Calculated properties

Within PBE, Ru₂CoPdSi₈ (space group R3̄m) is found to have a density ρ of 5.524 g/cm^3, an average nearest-neighbor distance of 2.391 Å, a unit-cell edge length a of 3.884 Å, a lattice parameter c of 40.88 Å and an average of the 8 shortest interatomic distances from the Pd site of 2.525 Å.